Computed values

r2SCAN run on V₆MoRu (P4/mmm) finished: E_f = -0.21 eV atom⁻¹
r2SCAN run on NiBiAs (Pmn2₁) finished: E_f = -0.11 eV atom⁻¹
r2SCAN+rVV10 run on NaSrScCl6 (P-31c) finished: E_f = -2.54 eV atom⁻¹
r2SCAN run on Cs₂Pd(SO₄)₂ (P1̄) finished: E_f = -1.63 eV atom⁻¹